compound  symmetry  case  theory  result
hexagonal Na2AgInSe2  P-6m2  -  DFT-r2SCAN  energy of formation -0.56 eV per atom
trigonal GaAl5P5Sb  P3m1  -  DFT-PBEsol  elastic constant C33 154.4 GPa; elastic constant C44 35.93 GPa; Poisson's ratio (Hill average) 0.282; Vickers hardness (empirical estimate) 5.965 GPa; longitudinal speed of sound in a polycrystal 6.503 km/s; transverse speed of sound in a polycrystal 3.584 km/s
LaInSi2  P-3m1  -3% biaxial strain in the (11-20) plane  DFT-r2SCAN  lowest optical phonon at the zone centre (negative if imaginary) 62.66 cm⁻¹
rhombohedral YAgSSe  R-3m  -  PET-MAD-S 1.6 (machine-learned potential)  energy of formation -1.48 eV per atom